Simulation summary

* hydrogen-terminated germanium (111) with one Ge-H bond per top-layer atom, etch step (*Ge)2Ge(OH)2 + H2O(g) + NH3(g) → (*Ge)Ge(OH)3 + *GeH + NH3(g) (H2O breaking the Ge-Ge back bond, with NH3 as the proton's relay; once the site has reacted with 1 H2O), 1.25 nm² cell: RPBE//r2SCAN+rVV10 (remark: r2SCAN+rVV10 missed its lab check on barriers; a higher saddle may lie on the way; the saddle covers only a later part of the step; the saddle covers only part of the step) Ea,rev (from adsorbed products) 1.14 eV
* α-cristobalite SiO2(101) with 4.9 single silanols per nm², etch step (*O)2HfF2 + H2O(g) → (*O)HfF2(OH) + *OH (H2O breaking the Hf-O back bond; once the site has reacted with 1 HF; Hf in place of the reacting Si atom; the site also has a dative bond to *OH), 1.63 nm² cell: RPBE//r2SCAN+rVV10 (remark: r2SCAN+rVV10 missed its lab check on barriers) reverse activation barrier 0.07 eV